Computed values

MoSe2 (molybdenum diselenide) in No. 160
functional: strained cells' levels (r2SCAN, without spin-orbit coupling)
hole deformation potential: 4.2 eV

NaIrP (sodium iridium phosphide) in No. 129, (0 0 1)-oriented surface
functional: r2SCAN
work function Φ: 2.3 eV

Li5O8Si2V in No. 4, temperature: 300
functional: r2SCAN+U
four-phonon contribution to the total scattering rate of heat-carrying phonons at room temperature (BTE, r2SCAN+U): 4.9 %
Λ50 (r2SCAN+U phonon BTE, 300 K): 54.0 nm

Mg6O8Si in No. 225
functional: r2SCANh
calculated band gap: 6.8 eV

SrZnSi (strontium zinc silicide) in No. 194
functional: r2SCAN
total magnetic moment per atom: 0.0 μ_B/atom

Sr2TmTaO6 (strontium thulium tantalum oxide) in No. 14
functional: HSE06
remark: 4f levels left out
calculated Eg (direct): 5.58 eV

Ba2CaAs2 (barium calcium arsenide) in No. 72
functional: r2SCAN+rVV10
highest principal lattice thermal conductivity (LTC) at room temperature from an r2SCAN phonon BTE calculation: 1.67 W/mK

cubic BaSnO3 in Pm-3m, (100) surface
functional: r2SCAN+rVV10
γ_surf: 1.4 J/m2

Sr-Pd-Ag compound SrPd2Ag3 in No. 191
functional: r2SCAN
calculated density: 8.56 g/cc
signed distance to the hull of all other phases (positive above): 8 meV/atom
cohesive energy per atom: 3.44 eV atom⁻¹
electronic DOS g(EF): 0.29 per eV per atom

Ga2TiO5 (gallium titanium oxide) in No. 63
functional: r2SCAN
calculated Eg (direct): 3.48 eV

BaZnO2 (barium zincate) in No. 152
functional: HSE06
min[E_CB2(k) − E_CB1(k)] for k near the CBM (HSE06, up to 5 eV): 1.47 eV

behierite (tantalum borate)
functional: AMSET without the carriers' screening of phonons (r2SCAN's bands fitted to HSE06's, with spin-orbit coupling)
relative contribution of polar optical phonons to hole scattering in the pure crystal at 600 K: 99 %
p-type power factor anisotropy at 600 K (AMSET, best-axis peak over worst-axis value at the same doping): 1.6
doping-optimised p-type AMSET power factor along the most favourable axis at 600 K: 4.2 μW/(cm K²)
AMSET electrical conductivity at 600 K for a hole concentration of 10¹⁹ cm⁻³: 5 S/cm
hole mobility at p = 10¹⁹ cm⁻³ and 600 K (AMSET): 3 cm²/(V s)

arsenopyrite-type iridium pernitride
functional: Boltzmann equation in the hybrid HSE06
κC/(κP + κC) at room temperature (phonon BTE, HSE06): 0.05 %
ratio of κL along the most conductive direction to that along the least conductive at room temperature (Boltzmann transport, HSE06): 1.22
lowest directional lattice thermal conductivity at room temperature from the Boltzmann transport equation with HSE06: 163.54 W/mK
average phonon linewidth as a percentage of frequency at room temperature from a BTE calculation at the HSE06 level: 0.19 %
directionally averaged HSE06 κL at room temperature: 180.6 W/mK

GeInSe3 in No. 148, temperature: 300
functional: r2SCAN+rVV10
highest principal lattice thermal conductivity (LTC) at room temperature from an r2SCAN phonon BTE calculation: 4.68 W/mK
Tr(κL)/3 of the isotopically pure material at room temperature (BTE, r2SCAN functional): 3.56 W/mK
τ_4ph⁻¹/τ_tot⁻¹ for heat-carrying modes (r2SCAN-BTE, T = 300 K): 6.2 %
phonon mean-free-path at a normalised accumulated thermal conductivity of 0.5 at room temperature (Peierls–Boltzmann equation, r²SCAN): 48.9 nm
aa component of the lattice thermal conductivity tensor at room temperature (BTE with r2SCAN force constants): 4.68 W/mK
phonon thermal conductivity along b at room temperature from r²SCAN Boltzmann transport calculations: 4.68 W/mK

GeIn2S in No. 115
functional: r2SCAN with spin-orbit coupling
E_inv (r2SCAN, negative for inverted bands): 0.15 eV

Ca2Mg2CuP3 (calcium magnesium copper phosphide) in No. 194
functional: r2SCAN+rVV10
ΔEf: -1.1 eV atom⁻¹